DFT results

La$_2$IrO$_5$ (I4/m, no. 87), under 2.5 GPa; SOGGA; electronic DOS in a window of about ±0.4 eV centered on the Fermi energy: 0.583 states/eV per atom
Ca$_2$Au$_5$Al$_2$ (P4/mmm, no. 123), (100) biaxial strain, ε$_∥$ = +1%, ε$_⊥$ = 0; MS2 (remark: doubtful); electronic DOS in a window of about ±0.2 eV centered on the Fermi energy: 0.426 states/eV per atom
CsSrBi (P4/nmm, no. 129); HSEsol; computed band-gap energy: 1.24 eV
La4PdAg3 (Pmm2), +1.5% biaxial strain in the (001) plane; DFT-PBEsol; electronic DOS in a window of about ±0.2 eV centered on the Fermi energy: 0.976 states/eV per atom; strain energy E$_s$: 2.000 meV/atom; mean in-plane stress (negative in compression): 0.874 GPa
CaPbTl$_2$Se$_2$Br$_2$ (R3m, no. 160), +3.6% shear deformation between [0001] and [11$\bar{2}$0]; rev-vdW-DF2 (remark: doubtful); m$_e$*: 0.52 m0
Rb2MnBr4 (Fmmm), +2% uniaxial strain along [001], other dimensions held; BLYP; computed band-gap energy: 2.17 eV
Co2GaGe (Fm-3m); DFT (r2SCAN); electronic DOS in a window of about ±0.2 eV centered on the Fermi energy: 0.331 states/eV per atom; average Fermi velocity: 6.154 10⁵ m/s; spin polarisation near the Fermi level: 19.46 %; Hill-averaged shear modulus G$_H$: 55.53 GPa; VRH-averaged elastic modulus E: 151.0 GPa; elastic modulus C$_{11}$: 266.3 GPa
Ta$_2$NbC$_3$ (Cmcm, no. 63); SCAN; computed band-gap energy: 0.00 eV